r²SCAN run on Y₂TiRh₃ (P4/mmm) finished: ρλ along the c-axis = 11.88 10⁻¹⁶ Ω m²